Calculated properties

Calculations on SnSTe [No. 11] with PBE+D3(BJ) yield an a of 6.098 Å, a b-axis length of 3.873 Å, a lattice constant c of 6.741 Å, a ρ of 5.811 g/cm3, an avg. NN distance rNN of 2.718 Å and an angle β between the conventional lattice vectors a and c of 92.33 °.